Simulation summary

Ta2S3 [P21/m] by DFT (r2SCAN) -> shortest nearest-neighbor distance 2.388 Å
SrCa3Cu4 [P3m1], point defect Ta_Ca (site 3 of 3), 1-in-12 replacement by r²SCAN+D3(BJ)-ATM (remark: doubtful) -> ΔE_sub 2.9 eV
TiPt4Se5Te5 [P3m1], Br substituting for Te (site 2 of 5), 1 in 15 by r²SCAN+D3(BJ) -> density of states N(E) averaged over approximately EF ± 0.4 eV 0.370 states/eV per atom, spin polarization near EF 8.86 %, net spin magnetisation per cell 0.350 μ_B, maximum atom-resolved spin moment 0.147 μ_B
Sc6PtCu5 [Cmmm] by r²SCAN+SOC -> density of states N(E) averaged over approximately EF ± 0.4 eV 0.659 states/eV per atom
TiTaMoRh [F-43m], (110) slab, 8.8 Å thick layer by optB88-vdW -> work function φ 4.4 eV
cobalt diselenide [Fd-3m], (001) slab, 7.2 Å thick layer by DFT (r2SCAN) -> density of states N(E) averaged over approximately EF ± 0.2 eV 0.768 states/eV per atom
Sr2Ir3CuGa4 [P-4m2] by hybrid DFT (HSE06) -> density of states N(E) averaged over approximately EF ± 0.4 eV 0.360 states/eV per atom
copper sulfate, point defect N_O (1-fold site) in a sheet, 1-in-16 replacement by DFT (PBEsol) (remark: not the ground state; doubtful) -> CBM depth below vacuum 7.1 eV
CdHgMgO3 [Cc] by DFT-LDA (remark: doubtful: it includes the strain energy of another functional's geometry) -> E_f -1.5 eV per atom
Mg2Hf2Ti [I4/mmm], point defect Cu_Mg, 1-in-10 replacement by hybrid DFT (HSE06) -> ΔE_sub 0.3 eV
SrBiO3 [R3], neutral point defect V_Sr (site 2 of 2), supercell of 30 atoms by optB88-vdW (remark: doubtful: the moment doesn't fit the electron count, so bands are partly filled on this k-mesh) -> net spin magnetisation per cell 0.863 μ_B, maximum atom-resolved spin moment 0.138 μ_B
Zn5SSe2Te2 [Cm] by hybrid DFT (HSE06) -> E_f -0.8 eV per atom
TaCuZn2 [P4/mmm], (110) slab, 5.9 Å thick layer by hybrid DFT (HSE06) -> density of states N(E) averaged over approximately EF ± 0.2 eV 0.384 states/eV per atom
NbW2S3Te3 [Cm], sheet, 3 layers by DFT (r2SCAN) -> calculated bandgap energy 0.0 eV
Zr4AuIn3 [P4/mmm] by vdW-DF3-opt1 (remark: doubtful: it includes the strain energy of another functional's geometry) -> E_f -0.4 eV per atom
SrCaF2 [R-3m], (10-10) slab, 11.8 Å thick layer by DFT (r2SCAN) -> work function φ 2.7 eV
La2Sb4O8BrCl [I4/mmm] by DFT (r2SCAN) -> average volume per atom 17 Å³ per atom
rubidium hydrosulfide [R3m], (11-20) slab, 15.5 Å thick layer by optB86b-vdW (remark: doubtful: it includes the strain energy of another functional's geometry) -> surface energy γ 0.3 J m-2
CaMgF4, (001) film, about 8 Å thick (on the ordered crystal's own axes), with H for the outermost F by HSEsol -> CBM depth below vacuum 0.7 eV
CoIrSb2P2 [Pc] by DFT (PBEsol) -> average volume per atom 17 Å³ per atom
GaAlSb2 [C222], Te substituting for Sb, 6.25% Te by DFT (r2SCAN) -> density of states N(E) averaged over approximately EF ± 0.4 eV 0.352 states/eV per atom
LiCa2TcH6 [Fm-3m], point defect Fe_Tc, 1-in-4 replacement by DFT-LDA -> calculated widest band gap in the vicinity of the Fermi level 0.933 eV, calculated energy gap between occupied and unoccupied states 0.000 eV
Hf5AgSn3 [P63/mcm], point defect Y_Hf (7-fold site), 1-in-20 replacement by DFT (PBEsol) -> ΔE_sub -0.4 eV
IrNi6Cu5 [Immm] by DFT (PBEsol) -> cell parameter a 3.533 Å, b 7.075 Å, lattice constant c 10.63 Å, density 10.78 g/cm3, average nearest-neighbor distance 2.476 Å, average distance d_avg from Cu to the 12 nearest atoms 2.500 Å